First-principles data

At the r2SCAN on r2SCAN+rVV10 geometries level, a C atom (in C7H9; bonded to H and 2 C, and to Ru of the surface; one of 4 alike) of the adsorbed product of the step Ru(EtCp)2 → Ru(EtCp)* + EtCp* on bare Ru(0001) (coverage 0.99 per nm²) (remark: the product may have lower forms) shows a Bader charge of C (ground state) of -0.15 e, a Bader charge of C (with the core hole, counting its charge) of -1.20 e, an adsorbate's gain of Bader electrons with the core hole (which overstates the charge transfer) of 0.87 and a range of the initial-state C 1s shifts over the like atoms (highest less lowest) of 0.47 eV.